Formula; Symmetry; Method; Result
FeVSbO6; P42nm; derived from displacements and Berry phases for the dielectric response (r2SCAN+U); mean frequency of the polar vibrations 194 cm⁻¹
wolframite-type ScTaO4; P2/c; DFT-r2SCAN; static dielectric constant 22
Sb3Se2S; P-3m1; r2SCAN with spin-orbit coupling; inversion energy by r2SCAN (negative if inverted) -0.38 eV
Ta3B2 (tantalum boride); P4/mbm; DFT-r2SCAN; "width of the hyperbolic range of photon energy 0.00 eV; chroma C* 2; lightness L* 77; redness a* 0.00; yellowness b* 2; least plasma energy over polarisations 4.32 eV"